Calculated properties

amorphous SiO₂ with an OH coverage of 4.1 nm⁻², etch step (*O)Si(OH)3 + H2O(g) + H2O(g) → *OH + H2O(g) + Si(OH)4(g) (H2O breaking the last Si-O back bond, with a second H2O as the proton's relay; once the site has reacted with 1 H2O), initial first coordination shell of one Si: four O neighbors at 1.61, 1.62, 1.63, 1.64 Å, in-plane cell area 1.45 nm² | ωB97M-V//r2SCAN+rVV10 with a CCSD(T) cluster correction (remark: not checked against measurements; one patch of a glass that a learned potential made; one site of one small amorphous model; the surface is metastable, as it has a lower form) | co-adsorption energy of both molecules before reaction (negative if bound): -1.24 eV | reaction energy (from the separated reactants to the separated products): 0.79 eV | reaction energy (from the separated reactants to the adsorbed products, before desorption): -0.93 eV | desorption energy of both gaseous products: 1.73 eV